{"formula": "WO3", "sg": "P212121", "case": "F substituting for O (site 3 of 3), 1 in 24", "experimental value": "WO3 (P21/c): band gap 2.7 eV (n-type)", "xc": "HSE06 hybrid DFT", "calculated widest gap near the Fermi level [eV]": 2.289, "calculated gap between filled and empty levels [eV]": 0.000}
{"formula": "Zn₃Cu₃Pt₂", "sg": "Pmmm", "case": "neutral vacancy on the zinc sublattice (V_Zn) (site 2 of 3), 32-atom supercell, elemental reference states", "xc": "DFT (PBEsol)", "formation energy [eV]": 1.18}
{"formula": "Hg₄Cd₂ZnSTe₆", "sg": "Cm", "xc": "HSE06 hybrid DFT", "formation energy [eV/atom]": -0.41}
{"formula": "TlSe-type InKS₂", "sg": "I4/mcm", "case": "cadmium at the indium position (Cd_In), site fraction 1/8", "xc": "r2SCAN meta-GGA", "lattice constant a [Å]": 7.773, "lattice constant c [Å]": 6.769, "mean distance from the doped site to its 4 nearest neighbours [Å]": 2.565, "change in volume per atom [%]": -0.227}
{"formula": "ZnAg₄Ca₅", "sg": "P4/mmm", "xc": "r2SCAN meta-GGA", "density of states within about 0.2 eV of the Fermi level [states/eV per atom]": 0.708}
{"formula": "ordered Ta₀.₆₂₅Nb₀.₃₇₅C", "sg": "R-3m", "xc": "PET-OMat-S (machine-learned potential)", "bulk modulus [GPa]": 302}
{"formula": "In3ScO6", "sg": "R-3", "xc": "revTPSS", "calculated band gap [eV]": 1.99}
{"formula": "6R-TaSe2", "sg": "R3m", "experimental value": "a = 3.46 Å (6R)", "xc": "r²SCAN+rVV10", "lattice constant a [Å]": 3.469, "lattice constant c [Å]": 38.02}
{"formula": "zinc metagermanate ilmenite", "xc": "optB86b-vdW+U", "calculated widest gap near the Fermi level [eV]": 2.833, "calculated gap between filled and empty levels [eV]": 2.833}
{"formula": "HfZrVTe4Se2", "sg": "P1", "xc": "rVV10", "formation energy [eV/atom]": -0.73}
{"formula": "RaLi₂SiS₄", "sg": "I-42m", "case": "(100) slab, 13.2 Å slab", "xc": "HSE06 hybrid DFT", "calculated smallest direct gap [eV]": 3.775}
{"formula": "Zr4Zn2ON", "sg": "Amm2", "xc": "MACE-MPA-0 (machine-learned potential)", "formation energy [eV/atom]": -1.23}
{"formula": "TlHfS2F", "sg": "P21/m", "xc": "HLE16", "remark": "doubtful", "mean electron effective mass [m_e]": 1.00}
{"formula": "B11 AgTi", "sg": "P4/nmm", "case": "cobalt at the silver position (Co_Ag), site fraction 1/16", "xc": "r²SCAN+rVV10", "density of states within about 0.4 eV of the Fermi level [states/eV per atom]": 0.528}
{"formula": "Zn₄FeHf", "sg": "F-43m", "xc": "HSE06 hybrid DFT", "remark": "doubtful: a missing or small moment may come from starting with too little spin, or none", "calculated widest gap near the Fermi level [eV]": 0.320, "calculated gap between filled and empty levels [eV]": 0.320}
{"formula": "beta-strontium cyanamide", "case": "(10-10) slab, 6.8 Å slab", "xc": "HSE06 hybrid DFT", "electron affinity [eV]": 2.83}
{"formula": "MgCa₄TeS₄", "sg": "Immm", "xc": "SevenNet-0 (machine-learned potential)", "formation energy [eV/atom]": -1.84}
{"formula": "IrCu2", "sg": "P-3m1", "xc": "DFT (PBEsol)", "density of states within about 0.2 eV of the Fermi level [states/eV per atom]": 0.674, "mean Fermi velocity [10⁵ m/s]": 4.228}
{"formula": "Sn₃Ga₂Y₄Ge", "sg": "Cm", "xc": "r2SCAN meta-GGA", "bulk modulus [GPa]": 70}
{"formula": "CsB3H3", "sg": "Fm-3m", "case": "neutral Cs vacancy, 28-atom cell", "xc": "WC", "calculated widest gap near the Fermi level [eV]": 4.139, "calculated gap between filled and empty levels [eV]": 0.000}
{"formula": "In4SbTe3", "sg": "I4/mmm", "case": "(100) surface, 6.1 Å film", "xc": "DFT-LDA", "remark": "doubtful: it includes the strain energy of another functional's geometry", "surface energy [J/m2]": 0.31}
{"formula": "Zn₃PtCa", "case": "(110) surface slab, ~10 Å slab cut parallel to the {112} planes of the tetragonal parent structure", "xc": "HSE06 hybrid DFT", "work function [eV]": 3.96}
{"formula": "NiCoTaSi₃", "sg": "R3m", "case": "indium at the silicon position (In_Si) (next to 3 Co and 1 Ni), site fraction 1/12", "xc": "r2SCAN meta-GGA", "substitution energy [eV]": 2.25}
{"formula": "inverse spinel NFO", "sg": "Imma", "case": "neutral vacancy on the oxygen sublattice (V_O) (next to 2 Fe and 2 Ni), supercell size: 28 atoms", "xc": "HSE06 hybrid DFT", "calculated gap between filled and empty levels [eV]": 0.899, "net spin moment of the cell [μB]": 46, "largest spin moment on one atom [μB]": 4.214}